Within DFT (LDA), CaRh5 in P6/mmm, no. 191 (remark: doubtful: it includes the strain energy of another functional's geometry) is found to have an E_f of -0.02 eV per atom.